{"formula": "ZrPt₄Ga₆", "sg": "P6̄m2", "case": "elements: Ga and Pt", "xc": "r²SCAN", "energy of the cheapest swap of Ga and Pt [eV]": 0.92}